Calculated properties

Q: What does r2SCAN+rVV10 give for the reaction O-ZnEt* → O-ZnH* + CH2=CH2 (β-hydride elimination; following O-H* + ZnEt2 → O-ZnEt* + C2H6; the grafted Zn is bonded to one O and one OH of the surface) on hydroxylated wurtzite ZnO(0001) with 5.6 bridging OH/nm² (1.08 nm² supercell) (remark: the polar slab has an unscreened field)?
A: The Bader charge of the reacting Zn atom at the transition state is 1.15 e and the Bader charge of the reacting H atom at the transition state is -0.30 e.

Task: estimate the r2SCAN+rVV10 result for Pt single atom + V_S(top) + V_S(bottom), nearest pair, in free-standing 1T-HfS₂ monolayer (adsorbed state, relaxed).
Answer: Bader charge of Pt -1.00 e, Hirshfeld moment of Pt 0.00 μB, net spin moment 0 μB and shortest Pt-Hf distance 2.61 Å

Task: estimate the RPBE result for tetragonal In (indium metal) [No. 139] (body-centred tetragonal structure, in tension along [100], other stresses relaxed) (remark: in r2SCAN the structure is unstable, or nearly so, even before it's strained; so low a stress is rough, and there may be a later peak).
Answer: true tensile stress (at 10% tensile strain) 0.65 GPa, true tensile stress (at 10.3% tensile strain) 0.65 GPa, true tensile stress (at 10.6% tensile strain) 0.64 GPa, true tensile stress (at 10.9% tensile strain) 0.62 GPa and true tensile stress (at 11.2% tensile strain) 0.64 GPa

Q: What does r2SCAN+rVV10 give for the etch step (*N)SiF3 + NH3(g) → *NH + SiF3(NH2)(g) (NH3 breaking the last Si-N back bond; once the site has reacted with 2 HF) on β-Si₃N₄(0001) surface with 6.0 NH₂ and 6.0 NH groups per nm² (1.50 nm² supercell) (remark: the saddle covers only a later part of the step)?
A: The zero-point correction to the activation barrier (from the adsorbed state) is 0.04 eV and the zero-point correction to the transition-state energy (relative to the separated reactants) is 0.13 eV.

Task: estimate the HSE06 on r2SCAN geometries result for a Ga atom (bonded to 4 O at 1.82 to 1.96 Å) in amorphous indium-gallium oxide (1:1 In:Ga) (defect-free, melt-quenched sample 3) (remark: such values missed their lab check; a learned potential made the glass; the sign means little, as η is near 1).
Answer: quadrupole coupling C_Q of ⁷¹Ga 24.1 MHz

Q: What does optB88-vdW//rev-vdW-DF2 give for the reaction CH3CH2OH* → CH3CHOH* + H* on Ru(0001) precovered with 1.3 PhEt per nm² (1.59 nm² cell, PhEt: ethylbenzene) (remark: the same calculation in rev-vdW-DF2 missed its lab check on clean surfaces' barriers; any barrier to entering the layer is left out)?
A: The energy of the transition state relative to the gas-phase reactant is 0.13 eV.

Q: What does r2SCAN with HSE06 band edges give for Sb on Ga's site in wurtzite GaN [P63mc]?
A: The zero phonon line (hole capture at charge +1) is 2.47 eV, the relaxation energy (hole capture at charge +1) is 0.64 eV, the mean phonon energy (hole capture at charge +1) is 75 meV, the lower bound on the Huang Rhys factor (hole capture at charge +1) is 8.6, the classical barrier to nonradiative capture (hole capture at charge +1) is 1.29 eV and the emission width at 300 K (hole capture at charge +1) is 0.55 eV.

Task: estimate the r2SCAN with HSE06 band edges result for interstitial Pd in 3C-SiC [F-43m] (in the growth that favours it most, with chemical potentials relative to the elements of -0.73 eV for Pd) (remark: a lower state may be missing; the defect may not keep this charge in a larger cell; an unsure finite-size correction; not checked against measurements).
Answer: formation energy with Fermi level at valence band top (charge +3) 7.55 eV

Task: estimate the ωB97M-V//PBE0-D3(BJ) result for the gas-phase reaction SiEt4 + HF → SiEt3F + C2H6.
Answer: reaction enthalpy at 298 K -151.5 kJ/mol, Gibbs energy of reaction at 298 K and 1 bar -158 kJ/mol, Gibbs energy of reaction at 500 K and 1 bar -163 kJ/mol and Gibbs energy of reaction at 700 K and 1 bar -168 kJ/mol

Task: estimate the r2SCAN+rVV10 result for a surface Mg atom (bonded to H and 5 O; 0.1 Å above the adsorbate-free surface's top heavy atom; one of 3 alike) beside reacted trisilylamine (rearranged) on bare MgO(100) (coverage 0.71 per nm²) (remark: other products may be lower).
Answer: bond length Mg-H 2.00 Å, shortest bond length Mg-O 2.05 Å and longest bond length Mg-O 2.20 Å

Q: What does ωB97M-V//ωB97X-D3(BJ) give for the gas-phase dissociation SiH2(SMe2)⁻ (in loosely held pieces) → SiH(SMe2) + H⁻ (remark: not checked against measurements)?
A: The dissociation energy at 0 K is 2.70 eV.

Task: estimate the PBEsol on HSE06 geometries result for a vacancy of Zn next to interstitial H in InGaZnO4 [P2/m] (Ga and Zn ordered in rows, charge 0, spin 1/2, about C1 symmetry, nucleus: Ga with 5 O at 1.87 to 2.11 Å, 1.89 Å from the atom with the most spin) (remark: this charge is never the stable one).
Answer: quadrupole coupling eQVzz/h of ⁶⁹Ga -9.27 MHz and net spin on the atom (in its Voronoi cell) -0.007 electrons

Task: estimate the transition-state theory on r2SCAN+rVV10 result for the reaction HfCl4 → HfCl3* + Cl* at a full inhibitor layer of butylphosphonic acid (bound by BuPO3H2 → PC4H10O3* + ½ H2; 5.9 per nm²) on Mo (110), bare (1.54 nm² supercell, gas pressure 10 Pa) (remark: not checked against measurements; a higher saddle may lie on the way; a product has no bond to the surface, and might desorb; an inhibitor lifts off the surface, over an unknown barrier; from a constrained structure, not a true saddle; includes a rearrangement of the surface; the inhibitors move aside, over an unknown barrier; the top may be a constrained point on the way into the layer; with estimated vibrations).
Answer: log10 of the reverse rate constant in s⁻¹ (250 °C) 1.0

Q: What does ωB97M(2)//PBE0-D3(BJ) give for the gas-phase reaction SiHMe3 + NH3 → SiMe3(NH2) + H2 (remark: not checked against measurements; the barrier from the reactants' complex may be much higher)?
A: The activation enthalpy at 298 K (one step, from separated reactants) is 180.2 kJ/mol.

Q: What does LAK on r2SCAN geometries give for an O atom (bonded to 2 In and 2 Zn; 3.94 Å from the defect) at an O vacancy holding two H (charge 0; as two H on metals; the missing O was bonded to 3 In and 1 Zn; nearest metals Zn at 2.1 Å, In at 2.2 Å, In at 2.3 Å, In at 2.5 Å and Zn at 3.1 Å) in amorphous In-Ga-Zn oxide (In:Ga:Zn = 4:2:3) (remark: such values missed their lab check; a learned potential made the glass)?
A: The quadrupole coupling C_Q of ¹⁷O is -1.92 MHz.

Q: What does transition-state theory on r2SCAN+rVV10 give for bis(ethylcyclopentadienyl)ruthenium adsorbed on a full inhibitor layer of (dimethylamino)trimethylsilane (bound by SiMe3(NMe2) + H* → SiC3H9* + C2H7N; 2.8 per nm²) on OH-covered Cu₂O(100) (5.6 bridging OH per nm²), a model for native Cu oxide (surface cell area 1.43 nm²) (remark: not checked against measurements; with estimated vibrations)?
A: The Arrhenius activation energy of molecular desorption (250 °C) is 0.57 eV, the log10 of the prefactor of molecular desorption in s⁻¹ (250 °C) is 18.2, the log10 of the rate constant of molecular desorption in s⁻¹ (150 °C) is 11.4 and the log10 of the rate constant of molecular desorption in s⁻¹ (250 °C) is 12.8.

Q: What does r2SCAN+rVV10 give for the band of the umbrella of SiH3 bonded to Ge (2 modes per cell) at the reacting site after the step Si2H6(g) → SiH3* + SiH3* (at neighbouring atoms of two dimers in one row (bare Ge and bare Ge)) on otherwise H-passivated Si(001)-(2×1) surface (2.4 nm² surface cell) (remark: the product may have lower forms)?
A: The harmonic wavenumber of the band's lowest mode is 845 cm-1 and the harmonic wavenumber of the band's highest mode is 865 cm-1.

Q: What does optB88-vdW//rev-vdW-DF2 give for the Rh(CH₂CHCH₂) + O → Rh(CH₂CHCH) + OH reaction with all species adsorbed on Rh(111) (remark: this method puts whole depositions too far uphill)?
A: The reaction energy (each species adsorbed separately) is 0.16 eV.

Q: What does B2GP-PLYP-D3(BJ)//ωB97X-D3(BJ) give for the gas-phase dissociative ionization e⁻ + CH2=CMeCOOMe → CH3C(CH2)CO + OCH3⁺ (rearranged) + 2 e⁻ (parent molecule: methyl methacrylate) (remark: this method's mean absolute error is over its lab check's limit)?
A: The thermochemical threshold energy at 0 K is 11.29 eV.

Task: estimate the r2SCAN with semicore states result for an O atom (bonded to 1 In and 2 Ga at 1.85 to 2.19 Å) in amorphous indium gallium zinc oxide with an atomic ratio of In:Ga:Zn = 1:2:1 (defect-free, melt-quenched sample 3) (remark: such values missed their lab check; a learned potential made the glass).
Answer: quadrupole coupling C_Q of ¹⁷O -4.75 MHz

Task: estimate the ωB97M-V//PBE0-D3(BJ) result for the gas-phase reaction SiHBr3 → SiBr2 + HBr (remark: this method missed its lab check on main-group barriers).
Answer: activation enthalpy at 298 K (one step) 259.6 kJ/mol

Q: What does rev-vdW-DF2 on r2SCAN+rVV10 geometries give for one H2 molecule in amorphous Ga₂O₃ network (closest guest–host pair H···O at 1.72 Å, in one cell's bottleneck, bounded by a ring of 5 Ga plus 5 O and centred 1.83 Å from the nearest atom of the glass without the guest) (remark: not checked against measurements; a learned potential made the glass; bonds of the glass change; for the intact gas, which may also react with the glass)?
A: The barrier to permeation (highest point of the easiest path through the glass, relative to the free gas) is 1.70 eV and the barrier to diffusion (highest point of the easiest path through the glass, relative to the lowest site) is 1.43 eV.

Task: estimate the r2SCAN + transition-state theory result for H at an interstitial site in amorphous In-Ga-Zn oxide (In:Ga:Zn = 2:1:3 at. ratio) (162-atom supercell, sample 3) (remark: a learned potential made the glass; not checked against measurements).
Answer: ratio of the proton's diffusivity to the deuteron's (at 100 °C) 1.8, ratio of the proton's diffusivity to the deuteron's (at 200 °C) 1.6, ratio of the proton's diffusivity to the deuteron's (at 300 °C) 1.5 and ratio of the proton's diffusivity to the deuteron's (at 400 °C) 1.4

Task: estimate the a collision-limit estimate on PBE0-D3(BJ) result for the gas-phase reaction SiMe(OH)3 → Si(OH)3 + Me (remark: not checked against measurements).
Answer: log10 of an upper bound on the high-pressure rate constant in s⁻¹ (200 °C) -25.0, log10 of an upper bound on the high-pressure rate constant in s⁻¹ (300 °C) -17.5 and log10 of an upper bound on the high-pressure rate constant in s⁻¹ (400 °C) -12.2

Q: What does CCSD(T)//ωB97X-D3(BJ) give for the reaction RhCl(PF₃)(g) → Rh(PF₃)(g) + Cl(g) (remark: not checked against measurements; a ground state's spin is unsure)?
A: The bond dissociation energy at 0 K is 3.13 eV.

Task: estimate the RPBE on r2SCAN geometries result for Ni_W in trigonal W₂C (tungsten hemicarbide) [No. 162] (chemical potentials bounded by the elemental phases or spontaneous vacancy formation, competing compounds not considered) (remark: not checked against measurements).
Answer: solution energy (W-rich, Ni from bulk Ni) 0.54 eV and solution energy (C-rich, Ni from bulk Ni) 0.49 eV

Q: What does r2SCAN meta-GGA give for Cu substituting for Ru at the metastable form of the coincidence interface of RuAl(110) with O-terminated α-quartz SiO2(0001) (solute coverage 1 atom per 1.26 nm², 10:6 coincidence cell, 0° rotation, SiO₂ strained 1.1% and -1%) (remark: not checked against measurements; an idealized interface, with no sites tried inside the SiO2; the partner has distorted; the clean interface may be only metastable; the fracture surfaces are metastable; the host has moments that may be an artifact; the interface was relaxed in a higher electronic state; the conductor would break within itself first; the bare oxygen-rich face may have a lower form)?
A: The free-surface segregation energy from a substitutional site in bulk RuAl (negative if bound) (solute on the RuAl fracture surface) is -0.69 eV.

Q: What does ωB97M-V//ωB97X-D3(BJ) give for gaseous Hf(MeCp)2(OMe) (name: methoxobis(methylcyclopentadienyl)hafnium)?
A: The change in the cation's energy on relaxing from the neutral's geometry is -0.11 eV.

Task: estimate the HSE06-D3(BJ)//r2SCAN+rVV10 result for the reaction Hf(PMe3)2* + 4 F* → Hf vacancy + HfF4(PMe3)2(g) at a top Hf atom (originally bonded to 5 F and 1 O) on a-HfO₂ with 6.7 F/nm² (1.19 nm² supercell) (remark: not checked against measurements; a state may be metastable; crowded by its periodic images; one patch of a glass that a learned potential made; the surface is metastable, as it has a lower form).
Answer: desorption energy of the etch product 4.18 eV

Task: estimate the ωB97M-V//ωB97X-D3(BJ) result for the gas-phase dissociative ionization e⁻ + AlPhCl2 → AlPhCl⁺ + Cl + 2 e⁻ (remark: not checked against measurements).
Answer: thermochemical threshold energy at 0 K 11.89 eV

Q: What does DFT-LDA give for wurtzite-structure AlN (fully relaxed cell) (remark: the same calculation in r2SCAN+rVV10 missed its lab check)?
A: The electromechanical coupling kt² is 7.9 %.

Task: estimate the HSE06 on r2SCAN geometries result for an In atom (bonded to 6 O; 2.81 Å from the defect) at interstitial H (charge +1; as a hydroxyl; nearest metals Zn at 2.4 Å, Zn at 2.6 Å, In at 2.6 Å, In at 2.8 Å and In at 3.0 Å) in amorphous indium-zinc oxide (1:1 In:Zn) (remark: such values missed their lab check, which had only other elements; a learned potential made the glass).
Answer: quadrupole coupling C_Q of ¹¹⁵In -161 MHz